Computed values

an intermediate of the gas-phase ligand exchange WHF5 + BH3 → WH2F4 + BH2F, singlet, with both the old and the new bonds / ωB97X-D3(BJ) / r(W–F) of the scissile bond: 2.09 Å / Mayer bond order of the W–F bond broken in the reaction: 0.44 / r(B–H) of the scissile bond: 1.39 Å / Mayer bond order of the B–H bond broken in the reaction: 0.38 / W–H distance (bond formed in the reaction): 1.82 Å / Mayer bond order (MBO) of the W–H bond created during the reaction: 0.53
pre-reactive complex of the gas-phase protonolysis reaction WOF4 + HN(CH3)2 -> WO(N(CH3)2)F3 + HF, singlet / ωB97X-D3(BJ) / r(W–F) of the scissile bond: 1.87 Å / Mayer bond order of the W–F bond broken in the reaction: 0.96 / r(H–N) of the scissile bond: 1.02 Å / Mayer bond order of the H–N bond broken in the reaction: 0.95 / W–N distance (bond formed in the reaction): 2.41 Å / Mayer bond order (MBO) of the W–N bond created during the reaction: 0.31
gas-phase ligand-exchange reaction WOF4 + SiH2Cl2 → WH(O)F3 + SiHCl2F / ωB97X-D3(BJ) / r(W–F) of the reacting bond in the first reactant: 1.85 Å / Mayer bond order of the reacting W-F bond in the first reactant: 1.02 / Hirshfeld atomic charge on tungsten in reactant 1: 1.01 e / length of the silicon–hydrogen bond that reacts in the second reactant: 1.47 Å / Si-H Mayer BO (reacting bond, reactant 2): 0.94 / Hirshfeld partial charge on the Si atom of the second reactant: 0.35 e
gas-phase reaction WCl3F2 + HF → WCl2F3 + HCl / ωB97X-D3(BJ) / length of the newly formed W–F bond in the first product: 1.89 Å / Mayer bond order (MBO) of the newly formed W–F bond in the first product: 0.94 / Hirshfeld atomic charge of tungsten in product 1: 0.77 e / H–Cl internuclear separation for the new bond in the second-listed product: 1.28 Å / Mayer bond order between the newly bonded H and Cl atoms in the second product: 0.99